Simulation summary

Cs2LaGdO4 [P-3m1] by r2SCAN meta-GGA → conduction-band effective mass parallel to the ab plane 0.48 m_e, m_e*[001] 0.97 m_e